Calculated properties

| Crystal | Symmetry | Functional | Volume [Å³/atom] |
|---|---|---|---|
| cubic MgHfIrAl | F-43m | BLYP | 17.6 |
| cubic Ti3Si | Pm-3n | DFT-r2SCAN | 15.5 |
| rhombohedral Ga7N5As2 | R3m | DFT-PBEsol | 14.3 |
| rhombohedral FrBaF3 | R3c | r2SCAN+SOC | 25.3 |